DFT results

* In2Bi2Te5S [Pm, No. 6]: LDA ΔE_mix vs. R3m BiInS3 and R3m BiInTe3 11.93 meV per atom
* InBiTeS2 [Pm, No. 6]: LDA ΔE_mix vs. R3m BiInS3 and R3m BiInTe3 43.84 meV per atom